DFT results

r²SCAN+rVV10 predicts that C2IrLa [P4_1] has a net magnetic moment μ of 0.00 μB/atom.
r²SCAN predicts that CuCd2GaS4 [Cm] has a net magnetic moment μ of 0.00 μB/atom.
r²SCAN+rVV10 gives Ca2NbO6Ti [R-3] a net magnetic moment μ of 0.00 μB/atom.
r²SCAN+rVV10 gives Bi2MgSr2 [Cmc2_1] a net magnetic moment μ of 0.00 μB/atom.
r²SCAN gives Ca5RhSm2 [R-3m] (remark: 4f moments left out) a net magnetic moment μ of 0.00 μB/atom.
r²SCAN predicts that Ga7N6 [P3m1] has a net magnetic moment μ of 0.00 μB/atom.
r²SCAN predicts that BiPSn4Te4 [I4] has a net magnetic moment μ of 0.00 μB/atom.
r²SCAN predicts that half-Heusler FeSbV has a net magnetic moment μ of 0.00 μB/atom.
r²SCAN+rVV10 predicts that CdRbSe3Tl [Cmcm] has a net magnetic moment μ of 0.00 μB/atom.
r²SCAN gives Ag3IK2S2 [R-3m] a net magnetic moment μ of 0.00 μB/atom.
optB86b-vdW gives germanium diselenide (GeSe2) [P-3m1] a net magnetic moment μ of 0.00 μB/atom.
r²SCAN+rVV10 predicts that BaBi3LiMn [P4/nmm] has a net magnetic moment μ of 0.00 μB/atom.
r²SCAN gives H2N4OZr6 [R-3m] a net magnetic moment μ of 0.00 μB/atom.
HSE06 gives BiInO3 [Pna21] a net magnetic moment μ of 0.00 μB/atom.
r²SCAN gives yttrium disilicide (YSi2) [Cmmm] a net magnetic moment μ of 0.00 μB/atom.
r²SCAN gives HfO6Ta2 [P4_2/mnm] a net magnetic moment μ of 0.00 μB/atom.
r²SCAN+rVV10 gives Cs5ORb [Immm] (remark: the magnetic order is undecided) a net magnetic moment μ of 0.01 μB/atom.
r²SCAN predicts that Al3CN3Si [Pmn2_1] has a net magnetic moment μ of 0.00 μB/atom.
r²SCAN+rVV10 gives Ge3Li2Sr3 [Cmcm] a net magnetic moment μ of 0.00 μB/atom.
r²SCAN gives Be4SeZr3 [P-6m2] a net magnetic moment μ of 0.00 μB/atom.
r²SCAN predicts that Fe2Mn5 [Cmmm] has a net magnetic moment μ of 0.00 μB/atom.
r²SCAN gives lead hexaboride (PbB6) [Pm-3m] a net magnetic moment μ of 0.00 μB/atom.
r²SCAN gives Ac4AsS3 [Cmmm] a net magnetic moment μ of 0.00 μB/atom.
HSE06+D3 gives Ag2SiTe4Zn [I-4] a net magnetic moment μ of 0.00 μB/atom.
r²SCAN gives Dy2Ni2PbSb [P-4m2] (remark: 4f moments left out) a net magnetic moment μ of 0.00 μB/atom.
HSE06 gives Cd2CsInTe4 [P3_121] a net magnetic moment μ of 0.00 μB/atom.
HSE06 predicts that Al4P4SZn [R3m] has a net magnetic moment μ of 0.00 μB/atom.
HSE06+D3 gives orthorhombic germanium selenide a net magnetic moment μ of 0.00 μB/atom.
r²SCAN predicts that B8Hf3Mg [Pmmm] has a net magnetic moment μ of 0.00 μB/atom.
OFR2 predicts that AsCoV [F-43m] has a net magnetic moment μ of 0.33 μB/atom.
r²SCAN predicts that lanthanum oxytelluride (La2O2Te) [I4/mmm] has a net magnetic moment μ of 0.00 μB/atom.
r²SCAN+rVV10 predicts that AlBe4SbTe4 [R3m] has a net magnetic moment μ of 0.00 μB/atom.